| Formula | Symmetry | Theory | Result |
|---|---|---|---|
| Ta₃WMn₂ | P4/mmm | r2SCAN | imaginary part of the dielectric constant due to interband transitions at 3 eV 24; imaginary part of the dielectric constant due to interband transitions at 5 eV 17 |
| HoAu2 | I4/mmm | r2SCAN | imaginary part of the dielectric constant due to interband transitions at 3 eV 12; imaginary part of the dielectric constant due to interband transitions at 5 eV 8.4 |
| CaHfBi2 | R-3m | r²SCAN+rVV10 | imaginary part of the dielectric constant due to interband transitions at 0.5 eV 5.6; imaginary part of the dielectric constant due to interband transitions at 0.75 eV 7.8; imaginary part of the dielectric constant due to interband transitions at 1 eV 22; imaginary part of the dielectric constant due to interband transitions at 1.25 eV 23; imaginary part of the dielectric constant due to interband transitions at 1.5 eV 23; imaginary part of the dielectric constant due to interband transitions at 2 eV 8.6 |
| CaPdSb | Pnma | r2SCAN | imaginary part of the dielectric constant due to interband transitions at 3 eV 11; imaginary part of the dielectric constant due to interband transitions at 5 eV 6.3 |
| Hf₂Ru₅B₄ | Pbam | r2SCAN | imaginary part of the dielectric constant due to interband transitions at 3 eV 23; imaginary part of the dielectric constant due to interband transitions at 5 eV 14 |
| Fe4Ge | I4/m | r2SCAN | imaginary part of the dielectric constant due to interband transitions at 0.5 eV 67; imaginary part of the dielectric constant due to interband transitions at 0.75 eV 38; imaginary part of the dielectric constant due to interband transitions at 1 eV 27; imaginary part of the dielectric constant due to interband transitions at 1.25 eV 24; imaginary part of the dielectric constant due to interband transitions at 1.5 eV 22; imaginary part of the dielectric constant due to interband transitions at 2 eV 17 |
| Mn3FeCo4 | P4/mmm | r2SCAN | imaginary part of the dielectric constant due to interband transitions at 3 eV 24; imaginary part of the dielectric constant due to interband transitions at 5 eV 6.3 |
| Pt₁₅CuZn₄ | P4/mmm | r2SCAN | imaginary part of the dielectric constant due to interband transitions at 3 eV 12; imaginary part of the dielectric constant due to interband transitions at 5 eV 4.6 |
| Sc₄MgPdAl₂ | R-3m | r2SCAN | imaginary part of the dielectric constant due to interband transitions at 0.5 eV 61; imaginary part of the dielectric constant due to interband transitions at 0.75 eV 28; imaginary part of the dielectric constant due to interband transitions at 1 eV 27; imaginary part of the dielectric constant due to interband transitions at 1.25 eV 27; imaginary part of the dielectric constant due to interband transitions at 1.5 eV 25; imaginary part of the dielectric constant due to interband transitions at 2 eV 18 |
| BiIr₄S₈ | C2/m | r2SCAN | imaginary part of the dielectric constant due to interband transitions at 0.5 eV 0.02; imaginary part of the dielectric constant due to interband transitions at 0.75 eV 0.90; imaginary part of the dielectric constant due to interband transitions at 1 eV 2.0; imaginary part of the dielectric constant due to interband transitions at 1.25 eV 3.2; imaginary part of the dielectric constant due to interband transitions at 1.5 eV 5.3; imaginary part of the dielectric constant due to interband transitions at 2 eV 11 |
| YSc₅Rh₄ | P4/mmm | r2SCAN | imaginary part of the dielectric constant due to interband transitions at 3 eV 7.6; imaginary part of the dielectric constant due to interband transitions at 5 eV 10 |
| Ba₃Pt₂Bi₄ | C2/m | r²SCAN+rVV10 | imaginary part of the dielectric constant due to interband transitions at 3 eV 10; imaginary part of the dielectric constant due to interband transitions at 5 eV 6.9 |
| Sc4RuRh | P4/mmm | r2SCAN | imaginary part of the dielectric constant due to interband transitions at 0.5 eV 73; imaginary part of the dielectric constant due to interband transitions at 0.75 eV 42; imaginary part of the dielectric constant due to interband transitions at 1 eV 32; imaginary part of the dielectric constant due to interband transitions at 1.25 eV 24; imaginary part of the dielectric constant due to interband transitions at 1.5 eV 21; imaginary part of the dielectric constant due to interband transitions at 2 eV 13 |
| Sr₂PdAl₂ | C2/c | r2SCAN | imaginary part of the dielectric constant due to interband transitions at 0.5 eV 57; imaginary part of the dielectric constant due to interband transitions at 0.75 eV 31; imaginary part of the dielectric constant due to interband transitions at 1 eV 30; imaginary part of the dielectric constant due to interband transitions at 1.25 eV 29; imaginary part of the dielectric constant due to interband transitions at 1.5 eV 20; imaginary part of the dielectric constant due to interband transitions at 2 eV 15 |
| LaCu₂GaSn | P4/nmm | r2SCAN | imaginary part of the dielectric constant due to interband transitions at 0.5 eV 62; imaginary part of the dielectric constant due to interband transitions at 0.75 eV 30; imaginary part of the dielectric constant due to interband transitions at 1 eV 23; imaginary part of the dielectric constant due to interband transitions at 1.25 eV 18; imaginary part of the dielectric constant due to interband transitions at 1.5 eV 15; imaginary part of the dielectric constant due to interband transitions at 2 eV 13 |
| La₂Ni₄AsP₃ | P-4m2 | r2SCAN | imaginary part of the dielectric constant due to interband transitions at 3 eV 11; imaginary part of the dielectric constant due to interband transitions at 5 eV 9.7 |
| Ti₅Si₂Bi | I4/mcm | r2SCAN | imaginary part of the dielectric constant due to interband transitions at 0.5 eV 67; imaginary part of the dielectric constant due to interband transitions at 0.75 eV 37; imaginary part of the dielectric constant due to interband transitions at 1 eV 25; imaginary part of the dielectric constant due to interband transitions at 1.25 eV 23; imaginary part of the dielectric constant due to interband transitions at 1.5 eV 20; imaginary part of the dielectric constant due to interband transitions at 2 eV 18 |
| Sc₃IrC₄ | Immm | r2SCAN | imaginary part of the dielectric constant due to interband transitions at 3 eV 12; imaginary part of the dielectric constant due to interband transitions at 5 eV 7.7 |
| Pd₅AuP | P4/mmm | r2SCAN | imaginary part of the dielectric constant due to interband transitions at 0.5 eV 36; imaginary part of the dielectric constant due to interband transitions at 0.75 eV 63; imaginary part of the dielectric constant due to interband transitions at 1 eV 64; imaginary part of the dielectric constant due to interband transitions at 1.25 eV 32; imaginary part of the dielectric constant due to interband transitions at 1.5 eV 22; imaginary part of the dielectric constant due to interband transitions at 2 eV 17 |
| LaNiRhSnAs | P4/nmm | r2SCAN | imaginary part of the dielectric constant due to interband transitions at 3 eV 8.4; imaginary part of the dielectric constant due to interband transitions at 5 eV 8.5 |
| Ag₃Ga₅ | Imm2 | r2SCAN | imaginary part of the dielectric constant due to interband transitions at 3 eV 9.1; imaginary part of the dielectric constant due to interband transitions at 5 eV 3.0 |
| Ca2Au7Zn | P-4m2 | r2SCAN | imaginary part of the dielectric constant due to interband transitions at 3 eV 7.5; imaginary part of the dielectric constant due to interband transitions at 5 eV 5.4 |
| SrPdPtGe₂ | P4/nmm | r2SCAN | imaginary part of the dielectric constant due to interband transitions at 0.5 eV 43; imaginary part of the dielectric constant due to interband transitions at 0.75 eV 53; imaginary part of the dielectric constant due to interband transitions at 1 eV 48; imaginary part of the dielectric constant due to interband transitions at 1.25 eV 27; imaginary part of the dielectric constant due to interband transitions at 1.5 eV 23; imaginary part of the dielectric constant due to interband transitions at 2 eV 11 |
| NbWAl6 | P4/mmm | r2SCAN | imaginary part of the dielectric constant due to interband transitions at 3 eV 27; imaginary part of the dielectric constant due to interband transitions at 5 eV 14 |